Calculated properties

According to r²SCAN+rVV10 with HSE06 band edges, the trigonal TiSe2(0001)/cubic CaTe(100) contact (remark: this method failed a lab check: a barrier's change between two metals on one substrate) has an electron barrier height of 2.08 eV and a hole barrier height of -0.05 eV.

According to r²SCAN with HSE06 band edges, the YGa/β-Ga2O3(100) metal-semiconductor junction (remark: this method failed its lab check) has an electron barrier height of -0.19 eV and a hole barrier height of 4.37 eV.